Computed values

Ag6Cu [C2/m, No. 12]
functional: r²SCAN
3d orbital population per Cu atom (occupied states): 9.8
EF-referenced center of mass of the occupied Cu 3d partial DOS: -2.44 eV
4d orbital population per Ag atom (occupied states): 9.9
EF-referenced center of mass of the occupied Ag 4d partial DOS: -4.84 eV

Fe8GaNbTa2 [P3m1, No. 156]
functional: r²SCAN
resistivity–mean free path product along the worst axis: 22.8 ×10⁻¹⁶ Ω m²
transport spin polarization: -24 %

Ba8Bi4O3 [I4/mmm]
functional: r2SCAN+rVV10
Bader volume averaged over Ba sites: 29.2 Å³
Bader volume averaged over Bi sites: 60.0 Å³
Bader volume averaged over O sites: 17.1 Å³

Sr2Rh3IrGe4 [P-4m2]
functional: r²SCAN
DOS(EF) (with SOC): 0.26 per eV per atom

Sn4Sr5 [C2/m, No. 12]
functional: r²SCAN
DOS(EF) (with SOC): 0.28 per eV per atom

Br8CdCo2Cs [R-3, No. 148]
functional: r²SCAN
Weiss temperature: 34 K

Au4Pd4Ti [I4/mmm, No. 139]
functional: r²SCAN
real part of the dielectric function at 633 nm: -14
imaginary relative permittivity (2nk) at 633 nm: 31

AlCuTi [Cmcm, No. 63]
functional: r²SCAN
interband contribution to ε2 at 3 eV: 14
interband contribution to ε2 at 5 eV: 12

Cu2Na2Se3 [C2/m, No. 12]
functional: r²SCAN
E_f: -0.67 eV/atom

Al2Sr3Zn4 [C2/m, No. 12]
functional: r²SCAN
Sr 4d projected DOS at the Fermi level (states/eV per Sr atom): 0.64
Zn 3d projected DOS at the Fermi level (states/eV per Zn atom): 0.008
Al 3p projected DOS at the Fermi level (states/eV per Al atom): 0.67

LaSe6Y5 [C2/m, No. 12]
functional: r²SCAN
dNN(Y–Se): 2.83 Å
dNN(La–Se): 2.99 Å

C8H12CuN18O6 [P-1, No. 2]
functional: r2SCAN+rVV10
E_f: -0.04 eV/atom

AgCuO4Pb [Imma, No. 74]
functional: HSE
computed minimum direct band gap: 1.32 eV
computed SOC-corrected band gap: 0.84 eV
computed spin-orbit-corrected direct band-gap energy: 1.33 eV

Ag2AuLa2 [Amm2, No. 38]
functional: r²SCAN
mean atomic volume: 25.9 A^3/atom

S2Se5Y5 [C2/m, No. 12]
functional: r2SCAN+rVV10
elastic tensor component C46: -3.1 GPa

AgAl3Ge2Sr3 [P-62m, No. 189]
functional: r²SCAN
absolute value of the nuclear quadrupole coupling constant of germanium: 79.4 MHz
position of the highest-frequency peak in the germanium NQR spectrum: 13.2 MHz